First-principles data

HSE06 at r2SCAN's lattice run on aluminum nitride, vacancy–O defect pair (V_Al–O_N), charge -1, C1 but nearly Cs symmetry, atom: the defect's O, with 3 Al as neighbours finished: ωE (stiffest axis, all other atoms clamped) = 621 1/cm
r2SCAN run on rhombohedral perovskite lanthanum aluminate, substitutional Ti on the Al site (Ti_Al), global-minimum configuration found for each charge state (remark: rough, as the host's stress is far from linear; the supercell may bias an open shell's anisotropy; not checked against measurements) finished: P_min (q = 0), lowest principal value of the elastic dipole tensor Pij (P > 0 for expansion) = 6.3 eV, intermediate eigenvalue of the elastic dipole tensor in charge state 0 (positive for lattice expansion) = 12.0 eV, largest eigenvalue of the defect force-dipole tensor at charge 0 (positive when the defect expands the lattice) = 13.5 eV
r2SCAN+rVV10 run on NH2/NH-terminated β-Si3N4(0001) (6.0 NH2 nm⁻², 6.0 NH nm⁻²), band of the rock of NH2 bonded to Si (the lower in wavenumber of 2 such; one mode per cell) at the reacting site after the step N-H* + HfI4 → N-HfI3* + HI, 1.5 nm² surface cell (remark: such values missed their lab check in r2SCAN+rVV10; the product may have lower forms) finished: harmonic frequency = 819 1/cm
ωB97M-V/SMD//B3LYP-D4 run on 2nd intermediate in Ta-O cleavage with HF2⁻(aq) as the etching species and the TaO(OH)2-OTaO(OH)2 cluster standing in for Ta2O5, 2 further explicit waters, etchant at 1 mol/L, a path on which the metal first binds the new group; at this point: with the bond whole and a new group other than water on the metal finished: Wiberg index of the scissile Ta–O bond to the leaving group = 1, central Ta atomic charge (IAO) = 2.04 e, intrinsic atomic orbital (IAO) charge of the departing oxygen = -0.82 e
ωB97M-V/C-PCM//B3LYP-D4 run on aqueous cleavage of the Si-O bond of Si(CH=CH2)(CH3)2-OSiH3 (a cluster model of a silylated oxide or low-k film) by HF with H3O⁺, 1 M pre-complexed etchant, +3 explicit H2O, direct reaction, no adduct formed (remark: this method missed its lab check) finished: Gibbs energy of activation at 25 °C taken as the largest increase from the reactants or any preceding minimum = 83.0 kJ mol⁻¹, log10 of the reaction rate per bond in 1/s from the Eyring equation at 25 °C with the preassociated etchant complex at 1 M = -1.7
rev-vdW-DF2 run on hydrogen transfer to the surface (Si2H6* → SiH3SiH2* + H*) on Si-terminated C54-TiSi2(111) with an initial I adatom density of 5.9 nm⁻², supercell area of 1.36 nm² (remark: this method missed its lab check on clean surfaces' barriers; the surface itself rearranges; the layer rearranges into a higher form than its reference, and a lower one may exist; the layer has a lower arrangement that the search missed) finished: reverse activation energy relative to the separately adsorbed products = 0.84 eV
HSE06 on r2SCAN+rVV10 geometries run on (Zn, Zr) co-doped layered hexagonal AlN with 16.7% Zn and 16.7% Zr on the cation sites, layers held flat, epitaxially strained to the (0001) plane of the wurtzite phase at -1% biaxial strain, single Al32Zn8Zr8N48 SQS (remark: not checked against measurements) finished: energy relative to the wurtzite film = 373.3 meV per formula unit
ωB97M-V//ωB97X-D3(BJ) run on the gas-phase dissociation NiMe2(tmeda)⁺ → NiMe2⁺ + tmeda, tmeda: tetramethylethylenediamine (remark: not checked against measurements) finished: dissociation energy D_0 = 3.69 eV
r2SCAN run on tin-doped c-BN (F-43m) (Sn on 1.56% of B sites, 1.3×10²¹ Sn atoms per cm³), neutral dopants arranged periodically, fixed undoped r2SCAN cell, without spin-orbit interaction (remark: not checked against measurements) finished: EF relative to the CB edge = 0.454 eV
HSE06 run on In_As point defect near the HfO2/In-terminated InAs(001) heterointerface, 8.2 Å into the InAs from interface 1, the upper cation-terminated (001) face of InAs against HfO2, at a site bonded to 4 In, Fermi level at the VBM of InAs, against tetragonal In and grey As (remark: one site in one model; not converged with the cell's size; a hybrid's energy for a metal is a doubtful reference; not checked against measurements) finished: defect formation energy in charge state +2 = 2.35 eV
RPBE run on Pd6 cluster on Al(111), prior to any reaction with the substrate (remark: the same calculation in r2SCAN+rVV10 missed its lab check; a larger cell may hold a lower, longer shape; rests on an intact structure that is metastable against reacting with the surface) finished: energy of the non-flat (heaped or upright) geometry referenced to the flat-lying geometry = 1.38 eV
r2SCAN with HSE06 band edges run on ZnInGaO4 [R3m], interstitial Co, in the growth that favours it most, with chemical potentials relative to the elements of 0 eV for Co (remark: a lower state may be missing; not checked against measurements) finished: formation energy E_f of the defect with charge +2 for a Fermi level at the top of the valence band = -2.35 eV, formation energy E_f of the defect with charge +1 for a Fermi level at the top of the valence band = 0.13 eV, defect formation energy at mid-gap = 0.67 eV
DD-PBE0 on r2SCAN geometries run on rhodium interstitial in amorphous LaAlO3, q = -1, midgap Fermi level, mean over the most stable site in each supercell (remark: not checked against measurements; a learned potential made the glass) finished: solution energy relative to a free Rh atom = -1.13 eV
r2SCAN run on sinoite (disilicon dinitride oxide), vacancy on the N sublattice (V_N), in the q = +3 charge state (remark: metastable, as the same atoms form a lower defect; a lower, rearranged state exists) finished: Bader partial charge q on one oxygen atom lying 4.6 Å from the defect center = -1.66 e
rev-vdW-DF2 run on clean W(110), band of the antisymmetric C-H stretch of CH2 bonded to C and Ru (2 modes per cell) at the reacting site after the step Ru(dmbd)(CO)3 → Ru(dmbd)(CO)2* + CO* (dmbd = 2,3-dimethylbutadiene), 1.1 nm² surface cell (remark: not checked against measurements; the product may have lower forms) finished: out-of-plane IR intensity per cell = 0.4 km/mol
r2SCAN ΔSCF run on gallium arsenide, vacancy–Cu defect pair (V_As–Cu_Ga), charge +1, atom: Ga with 3 As at 2.39 to 2.40 Å, 3.0 Å from the defect (remark: such values missed their lab check, which had only other elements; one k-point can split like atoms by about 0.3 eV) finished: initial-state Ga 2p binding-energy shift with respect to the pristine crystal = 0.87 eV
HSE06 run on O vacancy with added S near the interface of HfO2/SiO2 on Si0.75Ge0.25(001) strained to Si, in amorphous SiO2, 0.1 Å from interface 1, where SiO2 meets the top (001) surface of Si0.75Ge0.25 (remark: one site in one model; the defect moves or rebonds away from this site; this method missed its lab check) finished: 29Si isotropic hyperfine interaction at the main spin-bearing atom, charge state +1 = -497.0 MHz
LDA on r2SCAN+rVV10 geometries run on shorted capacitor of polar (Pca21) Hf0.5Zr0.5O2 (001) on Ti-ended TiN(111) and under Ir(111), 8 cation planes thick, ordered alloy, rock-salt TiN and fcc Ir strained to fit the film, abrupt single-domain model, polarization counted from cubic fluorite, at the top electrode (remark: the same calculation in r2SCAN+rVV10 missed its lab check; the top electrode is strained by up to 6.9%; includes any change in the interface's bonding) finished: ferroelectric modulation of the electron barrier height (polarisation away from minus towards the electrode) = -0.79 eV
PBEsol ΔSCF on r2SCAN+rVV10 geometries run on amorphous Al2O3 bearing 7.2 fluorine atoms per square nanometer, Cl atom (bonded to Si, and to Al of the surface) of intact adsorbed SiHCl3, adsorbate coverage of 0.90 per nm² (remark: its lab check passed, but had no case like this; one small patch, and a learned potential made the glass; the surface is metastable, as it has a lower form; at best metastable, as a reacted form is lower) finished: EB(Cl 2p3/2) (adsorbate-free surface E_vac = 0, calibrated to one experimental line) = 206.93 eV
r2SCAN on HSE06 geometries run on hexagonal lanthanum oxide [P-3m1, trigonal], vacancy–Hf defect pair (V_La–Hf_La), charge +1, spin 1/2, about C1 symmetry, nucleus: La with 7 O at 2.27 to 2.82 Å, 2.63 Å from the atom with the most spin (remark: a lower, rearranged state exists; the isotropic part lacks core polarization) finished: isotropic HFCC for lanthanum-139 = -11.9 MHz, b(¹³⁹La) (A∥ = a_iso + 2b) = 0.92 MHz
LDA on rescaled PBEsol geometries run on Ni [Fm-3m], (132) surface, unreconstructed, vicinal to (111) (remark: not checked against measurements) finished: surface formation energy = 2.99 J m⁻²; vs experimental value: Ni (Fm-3m): mean surface energy = 1.9 J/m²
rev-vdW-DF2 run on single Zr adatom, θ-TaN(0001) with full NH coverage in place of the next N (remark: the same calculation in r2SCAN+rVV10 missed its lab check on barriers; it has partly or wholly broken a bond of the surface; an idealized termination) finished: ΔE_hop, easy direction = 1.482 eV
r2SCAN+rVV10 run on CuCl (110) surface, reaction Cu(Me2amd)* → Cu vacancy + Cu(Me2amd)(g) (Me2amd = N,N'-dimethylacetamidinate) at a top Cu atom (originally bonded to 3 Cl), 1.60 nm² supercell (remark: not checked against measurements; the whole slab distorted, so it may not be the real surface) finished: ΔE_des of the etch product = 4.06 eV
ωB97M-V/SMD//B3LYP-D4 with no outer waters run on [BaF(OH)(H2O)4] in water, roughly pentagonal pyramidal, singlet finished: ε_HOMO = -10.028 eV, E_LUMO (possibly a diffuse state) = 0.324 eV, ΔE_solv (continuum model) = -181.4 kJ mol⁻¹, net dipole moment = 14.85 D